{"formula": "Os", "sg": "P6_3/mmc, #194", "case": "diffusion of interstitial F", "xc": "RPBE on rescaled r2SCAN geometries", "remark": "not checked against measurements; reaching this path from the most stable site may cost more", "activation energy for migration along [001] neglecting zero-point energy [eV]": 0.97, "energy barrier for [001] diffusion with zero-point vibrational energy from r2SCAN [eV]": 0.90}